Computed values

We ran r2SCAN+D3(BJ)-ATM on Ba<sub>2</sub>Sn<sub>3</sub>O<sub>8</sub> [#12] ((001) in-plane biaxial strain of -0.75%) and found that its energy difference ΔE with respect to the unstrained lattice is 0.764 meV/atom and its half-trace of the in-plane stress tensor (compression negative) is -1.020 GPa.
When Au<sub>2</sub>InAlS<sub>2</sub>Se<sub>2</sub> [#1] is calculated with r2SCAN+SOC (remark: doubtful), the direction-averaged hole mass m<sub>h</sub> (harmonic mean) is 1.579 m_0.